Simulation summary

Q: What does PBE give for a (100) slab of Pb1 Sn4 (I-4m2, tetragonal) (thickness t = 7.0 Å) (remark: doubtful: it includes the strain energy of another functional's geometry)?
A: The surface energy is 0.36 J/m².

Task: estimate the PET-OMAD-S (machine-learned potential) result for a (11-20) slab of w-BN (P6₃mc, hexagonal) (thickness t = 10.2 Å).
Answer: surface energy 2.49 J/m²

Q: What does PBE give for a (001) slab of C3 Nb1 Ta2 (Immm, orthorhombic) (thickness t = 9.5 Å)?
A: The surface energy is 3.28 J/m².

Q: What does PBEsol give for a (10-10) slab of Pb1 S1 Se2 Sn2 (P-3m1, trigonal) (thickness t = 7.3 Å)?
A: The surface energy is 0.39 J/m².

Task: estimate the PBEsol result for a (010) slab of H1 Mo1 V1 (Cm, monoclinic) (thickness t = 6.3 Å) (remark: doubtful: it includes the strain energy of another functional's geometry).
Answer: surface energy 2.91 J/m²

Q: What does LDA give for a (100) slab of Fe1 Mn1 Ni2 (I-4m2, tetragonal) (thickness t = 3.6 Å) (remark: doubtful: it includes the strain energy of another functional's geometry)?
A: The surface energy is 2.51 J/m².

Q: What does PBE give for a (001) slab of Pt1 Sn4 (Ccce, orthorhombic) (thickness t = 9.6 Å) (remark: doubtful: it includes the strain energy of another functional's geometry)?
A: The surface energy is 0.69 J/m².

Task: estimate the PBEsol result for a (110) slab of Lu1 Na1 S1 Se1 (I4₁md, tetragonal) (thickness t = 11.9 Å) (remark: doubtful: it includes the strain energy of another functional's geometry).
Answer: surface energy 0.69 J/m²

Task: estimate the PBE result for a (110) slab of half-Heusler YAuSn (F-43m, cubic) (thickness t = 11.7 Å) (remark: doubtful: it includes the strain energy of another functional's geometry).
Answer: surface energy 1.23 J/m²

Q: What does LAK give for a (100) slab of Cl2 I1 Li3 (I4/mmm, tetragonal) (thickness t = 9.7 Å) (remark: doubtful: it includes the strain energy of another functional's geometry)?
A: The surface energy is 0.23 J/m².

Task: estimate the LDA result for a (001) slab of α-MoSi₂ (thickness t = 15.6 Å) (remark: doubtful: it includes the strain energy of another functional's geometry).
Answer: surface energy 2.77 J/m²

Task: estimate the MACE-MPA-0 (machine-learned potential) result for a (110) slab of Ge4 Sc1 Ta1 (F222, orthorhombic) (thickness t = 4.4 Å).
Answer: surface energy 1.12 J/m²

Task: estimate the PBEsol result for a (11-20) slab of ordered Cd₀.₅Zn₀.₅Se (R3m, rhombohedral) (thickness t = 8.3 Å).
Answer: surface energy 0.32 J/m²

Task: estimate the MACE-MPA-0 (machine-learned potential) result for a (010) slab of Nb3 Zr1 (Cmmm, orthorhombic) (thickness t = 9.6 Å).
Answer: surface energy 1.72 J/m²

Q: What does PBE give for a (11-20) slab of ordered Cs₀.₅Rb₀.₅I (R-3m, rhombohedral) (thickness t = 5.4 Å)?
A: The surface energy is 0.12 J/m².

Task: estimate the MACE-MPA-0 (machine-learned potential) result for the (010) surface of Ge2Sb2Te5 (Cm) (6.0 Å film).
Answer: surface energy 0.08 J/m²